Computed values

Q: What does DFT (PBE) give for monoclinic SrNiSi2O6 in C2/c (remark: doubtful)?
A: The directionally averaged hole effective mass (harmonic mean) is 8.361 m0.

Q: What does rev-vdW-DF2 give for hexagonal ordered W0.75Mo0.25Te2 in P-6m2 (biaxially strained by -3% in the (0001) plane)?
A: The directionally averaged hole effective mass (harmonic mean) is 0.551 m0, the strain energy is 23.64 meV atom⁻¹ and the mean in-plane stress (negative in compression) is -5.166 GPa.

Task: estimate the DFT (r2SCAN) result for alpha-Ge3N4 (biaxially strained by -1% in the (10-10) plane) (remark: doubtful).
Answer: directionally averaged hole effective mass (harmonic mean) 1.341 m0

Task: estimate the PBEsol+D3 result for BaSrIn2O5 in Cc (+1.5% uniaxial strain along [100], other dimensions held) (remark: doubtful).
Answer: directionally averaged hole effective mass (harmonic mean) 0.793 m0

Task: estimate the GFN1-xTB (tight binding) result for hexagonal ordered W0.75Mo0.25Se2 in P-6m2 (biaxially strained by -2% in the (0001) plane) (remark: doubtful).
Answer: directionally averaged hole effective mass (harmonic mean) 0.996 m0

Q: What does mBJ give for tetragonal Hf2ZrSnO8 in P-42m (remark: doubtful)?
A: The directionally averaged hole effective mass (harmonic mean) is 2.401 m0.

Q: What does DFT (PBEsol) give for chalcopyrite CuBS2 (+2.4% biaxial (001) strain at constant perpendicular cell length)?
A: The directionally averaged hole effective mass (harmonic mean) is 0.636 m0, the strain energy is 13.08 meV atom⁻¹ and the mean in-plane stress (negative in compression) is 6.156 GPa.

Q: What does revPBE give for trigonal MgCd2ZnS4 in P3m1?
A: The directionally averaged hole effective mass (harmonic mean) is 0.489 m0.

Q: What does DFT (PBEsol) give for a 2D sheet of W2Mo2S5Se3 (+3.6% in-plane uniaxial strain perpendicular to the shortest lattice vector, other dimensions fixed)?
A: The directionally averaged hole effective mass (harmonic mean) is 2.692 m0, the strain energy is 14.71 meV atom⁻¹ and the 2D uniaxial stress σ (positive in tension) is 4.393 N/m.

Task: estimate the optB88-vdW result for HfZr3O8 in Pmmm (at 3 GPa) (remark: doubtful).
Answer: directionally averaged hole effective mass (harmonic mean) 0.713 m0

Task: estimate the rev-vdW-DF2 result for orthorhombic H2SeO4 in P212121 (uniaxial [010] strain of -0.5%) (remark: doubtful).
Answer: directionally averaged hole effective mass (harmonic mean) 4.990 m0

Task: estimate the PBEsol+U result for MgMoO4 in Cmcm.
Answer: directionally averaged hole effective mass (harmonic mean) 1.401 m0